DFT results

LiMoSb2O8 (space group Cmmm)
functional: r2SCAN+U
me* along a: 0.48 m₀
electron effective mass along the c axis: 0.71 m₀
b-axis electron effective mass: 0.89 m₀

SrNpP₂O₈ (space group Cmce, orthorhombic)
functional: r2SCAN meta-GGA
computed electronic band gap: 1.59 eV